With r²SCAN+D3(BJ), we obtain for KSeS7 in Cm a V/N of 26.7 Å³/atom.
With MACE-MPA-0 (machine-learned potential), we obtain for Ba2Ca3Bi2O2 in P-4m2 a V/N of 29.9 Å³/atom.